AgCuCdSnSe4 in I-4
functional: HSE06 with spin–orbit coupling
electron band mass: 0.09 mₑ

K6MgO4 in P63mc
functional: r²SCAN
band-gap shift per unit pressure: 88.0 meV/GPa
calculated volumetric deformation potential of the energy gap: -3.44 eV
calculated derivative of the smallest direct gap with respect to ln V: -3.44 eV
bulk modulus of elasticity: 39.1 GPa

K3Na2GaBr6 in C2/m
functional: r2SCAN+rVV10
n-type DOS effective mass: 1.2 mₑ
effective density of states for electrons at T = 300 K: 3.1e+19 cm⁻³
energy separation to the next conduction band: 0.55 eV
effective hole mass: 5.7 mₑ
m*_DOS,h: 13 mₑ
effective density of states at the valence band edge at 300 K: 1.2e+21 cm⁻³

Y12Ni6Pb in Im-3
functional: r²SCAN
Y 4d PDOS per atom integrated over occupied states: 2.1
occupied Y 4d band center relative to the Fermi level: -1.57 eV
Ni 3d PDOS per atom integrated over occupied states: 8.9
occupied Ni 3d band center relative to the Fermi level: -2.04 eV
Pb 6s PDOS per atom integrated over occupied states: 1.5
occupied Pb 6s band center relative to the Fermi level: -8.83 eV

KFe2Br8 in C2/m
functional: r2SCAN+U+rVV10
calculated energy gap: 0.74 eV

NaTlSiO4 in Pnma
functional: r2SCAN shifted to the HSE06 gap
E_onset (direct absorption, α = 1/μm): 3.45 eV
calculated absorption edge offset above Eg: 0.55 eV
E_onset (direct absorption, α = 10/μm): 4.31 eV
direct contribution to the absorption coefficient at 589 nm: 0.00 per μm
ideal solar cell efficiency η (thickness L = 0.5 μm, direct absorption): 1.3 %

zirconium molybdate in C2/m
functional: r2SCAN+rVV10
Zr 4d PDOS per atom integrated over occupied states: 1.6
DOS-weighted average of E − E_VBM over occupied Zr 4d states: -3.18 eV
Mo 4d PDOS per atom integrated over occupied states: 3.4
DOS-weighted average of E − E_VBM over occupied Mo 4d states: -3.78 eV
O 2p PDOS per atom integrated over occupied states: 4.7
DOS-weighted average of E − E_VBM over occupied O 2p states: -2.05 eV

CuIr2Te4 in Fd-3m
functional: r²SCAN
rigidity modulus: 29.8 GPa
elastic modulus: 80.2 GPa
Poisson's ratio: 0.35
density: 9.40 g/cm3
bulk modulus of elasticity: 86.9 GPa
Ranganathan–Ostoja-Starzewski anisotropy index: 0.16